DFT results

When an atomically thin sheet of Zr2SSe3 is calculated with r²SCAN, the valence band maximum below the vacuum level is 6.08 eV. We ran PW91 on an atomically thin sheet of SnSeTe and found that its valence band maximum below the vacuum level is 5.34 eV. When a sheet of SnSe2 (on the lattice of SnS2) is calculated with HSE, the valence band maximum below the vacuum level is 6.12 eV. When an atomically thin sheet of BiCl3 (bismuth chloride) (uniaxial strain of +1.6% in the sheet plane, transverse to the shortest primitive vector, no Poisson relaxation) is calculated with revPBE, the valence band maximum below the vacuum level is 7.74 eV. We ran rSCAN on an atomically thin sheet of SnO2 (tin dioxide) and found that its valence band maximum below the vacuum level is 8.84 eV. When an atomically thin sheet of InGaSe2 is calculated with HSE06@PBE (remark: doubtful), the valence band maximum below the vacuum level is 6.43 eV. When a sheet of MoS2 is calculated with HSE06@PBE, the valence band maximum below the vacuum level is 6.08 eV. We ran r²SCAN on an atomically thin sheet of PtZrTiS6 and found that its valence band maximum below the vacuum level is 6.44 eV. We ran GGA-PBE on a sheet of CrSBr (+2.4% uniaxial strain in its plane, at right angles to a shortest lattice vector) and found that its valence band maximum below the vacuum level is 5.95 eV. When an atomically thin sheet of InSbSe2Te (same cell size and shape as BiSbSe2Te) is calculated with PBE0@PBE (remark: doubtful), the valence band maximum below the vacuum level is 6.20 eV. We ran vdW-DF on a sheet of WMoS4 (+3% uniaxial strain in its plane, at right angles to a shortest lattice vector, other dimensions held) and found that its valence band maximum below the vacuum level is 5.78 eV. When a sheet of Ga2SeS is calculated with r²SCAN+rVV10 (remark: doubtful), the valence band maximum below the vacuum level is 6.38 eV. When an atomically thin sheet of HfS2 (hafnium disulfide) is calculated with HSEsol, the valence band maximum below the vacuum level is 6.92 eV. When an atomically thin sheet of GaS (gallium(II) sulfide) (uniaxially strained in-plane by -0.8%, normal to a shortest lattice vector) is calculated with HSE06@PBE, the valence band maximum below the vacuum level is 6.79 eV. We ran GGA-PBEsol on an atomically thin sheet of MgCl2 (magnesium chloride) and found that its valence band maximum below the vacuum level is 8.22 eV. When a sheet of W2MoS3Se3 (+1.2% uniaxial strain in its plane, at right angles to a shortest lattice vector) is calculated with BLYP (remark: doubtful), the valence band maximum below the vacuum level is 5.16 eV.